rev-vdW-DF2 gives Bi₂TeS₂ (space group R3m, rhombohedral) a magnetization M of 0.00 μ_B/atom.

r²SCAN gives Ca₄AgTe₅ (space group I4/m, tetragonal) an atomic volume of 31.3 Å³/atom.

r²SCANh gives KPbBiTeO₆ (space group R3̄, rhombohedral) a computed band gap Eg of 3.93 eV.

HSE06 predicts that RbY2CuS4 (space group Cmcm) has a computed band gap Eg of 1.98 eV.

r²SCAN predicts that Cu₂₉Be₃Ge₄ (space group C2/m, monoclinic) has a crystallographic density Dx of 8.65 g/cm³, an energy relative to competing phases of 13 meV/atom, an atomisation energy per atom of 3.89 eV per atom and a D(EF) of 0.26 per eV per atom.

r²SCANh gives rhodium orthovanadate (RhVO₄) (space group P2₁, monoclinic) a computed min. direct gap of 1.47 eV, a crystallographic density Dx of 5.99 g/cm³ and an energy relative to competing phases of 25 meV/atom.

r²SCAN+rVV10 gives the (11-20) surface of Ca3WO6 (space group R-3) (remark: from the mean of two faces 0.8 eV apart; about 0.6 eV less on a face of like energy) a semilocal IP of 5.55 eV and an E_vac − E_CBM (semilocal DFT) of 1.74 eV.

r²SCAN predicts that ThNi (space group Cmcm, orthorhombic) has an enthalpy of formation of -0.39 eV per atom.

r²SCAN predicts that MgRu₄Ga₁₂ (space group Amm2, orthorhombic) has an enthalpy of formation of -0.32 eV per atom.

HSE06+D3 gives BiTi₆S₁₃Cl (space group R3̄, rhombohedral) an atomic volume of 21.0 Å³/atom.

the study of adsorption in BEEF-vdW (on RPBE's structures) gives the (101̄4) surface of Ti₂CO (space group R3̄m, rhombohedral) (slab: large) a BEEF-vdW error estimate for E_ads(H) of 0.20 eV.

r²SCAN predicts that B20 ruthenium monosilicide (elements: metals) has an E_form of the lowest-energy stoichiometric antisite pair of 2.69 eV.

BEEF-vdW, on RPBE's structures gives the (010) surface of Cu₃SbTe₄ (space group Pmn2₁, orthorhombic) (slab: large) a H adsorption energy (BEEF-vdW) of 0.31 eV, a CO adsorption energy (BEEF-vdW) of -0.45 eV and a ΔΔE_ads(H − CO) from DFT with BEEF-vdW of 0.75 eV.

r²SCAN predicts that the (112̄0) surface of Mn₂FeRh₃ (space group P3̄m1, trigonal) has an E_vac − EF of 4.49 eV.

r²SCAN gives the (110) surface of CuBS₂ (space group I4̄2d, tetragonal) an ionization potential (IP) of 5.54 eV.

r²SCAN predicts that RuGe2 (space group C2/m) has an atomic volume of 15.6 Å³/atom.